DFT results

interstitial Co inside the layer in free-standing monolayer 1T-PtSe2 / r2SCAN+rVV10 / ground-state charge for electron chemical potential at midgap 0.00 e
O-site N dopant in amorphous InGaZnO (In/Ga/Zn = 4/2/3), site: O, original bonds: O–In 2.07 Å, O–In 2.10 Å, O–In 2.17 Å / DD-PBE0 (remark: a learned potential made the glass; not checked against measurements, and a related check on crystals missed; one site in one model) / E_c − ε(+/−) 0.82 eV / ε(+/−) − E_v 2.24 eV